First-principles data

We ran r2SCAN meta-GGA on LuSc3S3O4 in Amm2 (remark: doubtful: the cell and its end members may not have kept one structure) and found that its energy of mixing from Lu4S3O4 and Sc4S3O4 in the Amm2 structure is 17.46 meV/atom.